First-principles data

| Crystal | Symmetry | System | Method | Remark | Result |
|---|---|---|---|---|---|
| Zr2S3Te | C2/m, no. 12 | As_{S} (site 2 of 3), 1 in 18 | r2SCAN+D3(BJ) | - | ΔE_sub 2.4 eV |
| ScRbO2 | I-42d, no. 122 | Zr_{Sc}, 1 in 8 | DFT (r2SCAN) | - | a 6.030 Å; lattice parameter c 8.609 Å; average distance from the impurity site to the 4 nearest atoms 1.975 Å; atomic volume change ΔΩ/Ω0 2.920 % |
| RhRb3F6 | P-1, no. 2 | Va_{Rb}[0] (7-fold site), 30-atom cell | DD-RSH-CAM | doubtful | theoretical largest gap near EF 4.405 eV |
| (11-20) Ga2In2AsSb3 surface | P3m1, no. 156 | 11.0 Å film | DFT (PBEsol) | - | electron affinity χ 4.1 eV |
| BaPbF6 | R-3 | (11-20) surface, 7.4 Å film | DFT (r2SCAN) | - | average distance from each atom to its closest neighbor 2.160 Å; film thickness (nucleus to nucleus) 6.809 Å; separation of the closest pair of atoms 2.059 Å |
| Sc4GeN3 | P63/mmc | Sn substituting for Ge, 25% Sn | r2SCAN+SOC | - | mean density of states in a window of roughly ±0.4 eV centred on EF 0.181 states/eV per atom |
| (1 0 0) GaIn2As3 surface | Cmc21, no. 36 | 12.3 Å film | hybrid DFT (HSE06) | - | theoretical band gap 1.4 eV |
| (0 0 1) AlAg surface | P21/m, no. 11 | 19.9 Å film | DFT (PBEsol) | - | surface formation energy 1.1 J/m2 |